Computed values

With AM05, we obtain for SnGe2Te6 in C2/c a formation energy of 0.01 eV per atom.
With LDA+SOC, we obtain for Zn3BiClI2 in Pm a formation energy of -0.51 eV per atom.
Calculations on Ba2SrZnS4 in Cmmm with PET-OMat-S (machine-learned potential) yield a formation energy of -1.51 eV per atom.
Calculations on the Ta-Nb-W-V compound TaNb2W2V in Cmmm with hybrid DFT (HSE06) yield a formation energy of 0.00 eV per atom.
With DFT (PBEsol), we obtain for the Rh-Cu-Al compound Rh2CuAl3 in Cmmm a formation energy of -0.79 eV per atom.
With DFT (r2SCAN), we obtain for Li6S2Se in I4/mmm a formation energy of -1.51 eV per atom.
With r2SCAN+SOC, we obtain for lutetium indium selenide (Lu2InSe) in R-3m a formation energy of -1.14 eV per atom.
Calculations on Ge5Si3C2 in R3m with BEEF-vdW yield a formation energy of 0.47 eV per atom.
With WC, we obtain for Ge5Si3C6 in Cm (remark: doubtful: it includes the strain energy of another functional's geometry) a formation energy of 0.45 eV per atom.
Calculations on rubidium strontium cadmium arsenide (Rb2SrCdAs2) in P-4m2 with DFT (PBEsol) yield a formation energy of -0.61 eV per atom.
Calculations on the Ta-Mo compound TaMo2 in P4/nmm with DFT (LDA) (remark: doubtful: it includes the strain energy of another functional's geometry) yield a formation energy of -0.09 eV per atom.
With DFT (r2SCAN), we obtain for A15 V3Pd in Pm-3n a formation energy of -0.14 eV per atom.